DFT results

According to PBE, a (001)-oriented rock salt NbC surface (No. 225) (slab thickness = 17.8 Å) (remark: doubtful: it includes the strain energy of another functional's geometry) has a surface energy of 1.37 J/m2. Measurements on NbC (Fm-3m) find a mean surface energy of 2.35 J/m².
At the PBE level, a (11-20)-oriented Cd5SSe4 surface (No. 160) (slab thickness = 6.5 Å) shows an ionization energy of 5.70 eV.
According to PBEsol+D3(BJ), the (0001) surface of alpha-quartz SiO2 (P3121) (7.4 Å film) (remark: doubtful: it includes the strain energy of another functional's geometry) has a surface energy of 2.44 J/m2. In the lab, SiO2 (quartz, P3121) shows a mean surface energy of 0.78 J/m² (powder).
According to PBE, Pd2CoCuIn8 (No. 89) has a volume of 20.3 Å³/atom.
According to LDA, the Ti(In) defect in InGa2AlO6 (No. 146) (substituted fraction x = 1/4) has a calculated widest gap near the Fermi level of 3.141 eV and a calculated gap between filled and empty levels of 0.000 eV.
At the PET-MAD-S 1.6 (machine-learned potential) level, the (010) surface of MgZn3O4 (Cm) (8.1 Å film) shows a surface energy of 1.26 J/m2.
According to r2SCAN, the neutral Ne(i) defect in Cd3S2Se (No. 156) (54-atom cell, chemical potentials of the pure elements) has a formation energy of 0.81 eV.
At the AM05 level, a (100)-oriented Cd2SeS surface (No. 31) (slab thickness = 8.6 Å) shows a surface energy of 0.36 J/m2.